Compound; Space group; Functional; Shear modulus [GPa]; Young's modulus [GPa]
Cu20NbO12(AsO4)7; P1; r2SCAN+U; 42; 110
NiTeO4; P21/c; DFT-r2SCAN; 93; 236
Mg23Zn8ReTe32; P-42m; r2SCAN+rVV10; 15; 40
CaPtCu; Pnma; r2SCAN+rVV10; 34; 92
Sc2AuZn; P4/mmm; r2SCAN+rVV10; 57; 143
Hf2Zr3In3; Immm; DFT-r2SCAN; 47; 122
Sn15ReTe16; R3m; r2SCAN+rVV10; 17; 44
MoPt3Si4; Pnma; DFT-r2SCAN; 97; 250
Pd20Te7; R-3; r2SCAN+rVV10; 24; 69
Nb2Cu; Fmmm; DFT-PBEsol; 58; 157
Fe2Co3Si; P-3m1; DFT-r2SCAN; 122; 308
Sr7Mg16RhP16; Cm; DFT-PBEsol; 35; 86
ErWC2; Pnma; DFT-r2SCAN; 129; 324
Mg2MnWO6; R3; DFT-r2SCAN; 69; 179
Pd2AgAu; R3m; DFT-r2SCAN; 44; 122
K3YSi2O7; P63/mcm; DFT-r2SCAN; 50; 128
AgRuF7; P21/c; r2SCAN+rVV10; 10; 26
Cu4Hg8PdGa3S16; I-4; DFT-r2SCAN; 23; 61
V2Cr2C3; Cmcm; DFT-r2SCAN; 155; 382
LuWO4; P2/c; r2SCAN+U+rVV10; 78; 204
Ag3Tl3P2; R-3m; r2SCAN+rVV10; 9; 25
LaCu3; Pnma; DFT-r2SCAN; 22; 62
Y2Ni3IrGe4; P4mm; DFT-r2SCAN; 46; 125
W3B2; I41/amd; DFT-r2SCAN; 196; 495